Simulation summary

r2SCAN meta-GGA run on an O vacancy near the interface of amorphous La2O3 on amorphous HfO2, 5.2 Å into the amorphous HfO2 from interface 2, at a site bonded to 3 Hf (remark: one site in one model; the glass itself may hold the carrier; includes a wider rearrangement of the stack; not converged with the cell's size; a lower structure may be missing; the same calculation in HSE06 missed its lab check) finished: transition level above valence band of amorphous La2O3 (+2/0) = 2.96 eV
HSE06 hybrid DFT run on H-decorated O vacancy near the interface of amorphous La2O3 on amorphous SiO2, depth in a-SiO2 = 1.6 Å, relative to interface 1 (remark: one site in one model; the passivant doesn't stay bonded at the defect; its depth differs with its charge; this method missed its lab check) finished: transition level above valence band of amorphous La2O3 (+1/-1) = 3.63 eV